tetragonal CdBaSbF (100) surface (space group P4/nmm), 7.0 Å thin film by HSE06@PBE => ionization energy 3.5 eV
B2 cesium bromide (110) surface, 9.0 Å thin film by SCAN => ionization energy 5.4 eV; vs expt.: CsBr (Pm-3m): ionisation energy = 7.29 eV (photoelectric threshold)
rock-salt NaBr (space group Fm-3m), (001) surface, 11.9 Å film by DFT-r2SCAN => ionization energy 6.7 eV
rhombohedral ZnCdMg₂O₄ (112̄0) surface (space group R3m), 6.2 Å thin film by PBE+D3(BJ) => ionization energy 5.1 eV
indium arsenide (InAs), slab model of the (110) surface, ~9 Å thick, outermost As replaced by Sb by RPBE+D3(BJ) => ionization energy 4.4 eV
rhombohedral Ag₂ReCl₆ (space group R3̄), 2D slab, 2L by r²SCAN+rVV10 => ionization energy 6.7 eV
mercury selenide (HgSe), slab model of the (110) surface, ~9 Å thick by WC => ionization energy 5.3 eV
cubic strontium fluoride (111) surface, 13.5 Å thin film by rev-vdW-DF2 => ionization energy 7.8 eV; vs expt.: SrF2 (Fm-3m): ionisation energy = 10.96 eV (printed as work function, counted from valence band top)
ferroelectric orthorhombic zirconia (010) surface, 15.2 Å thin film by HSE06@PBE => ionization energy 8.2 eV
cubic gallium antimonide (110) surface, 4.4 Å thin film by DFT-PBE => ionization energy 4.8 eV; vs expt.: ionisation energy = 4.79 eV (single crystal, (110) face, 1x1 surface)
β-mercury sulfide (110) surface, 12.5 Å thin film by DFT-r2SCAN => ionization energy 5.8 eV; vs expt.: HgS (phase not stated): ionisation energy = 5.9 eV (photoelectric threshold)
Bi2ScSbSe2Te4 (space group Pm), sheet, 1 layer by DFT-HSE06 (remark: doubtful) => ionization energy 5.7 eV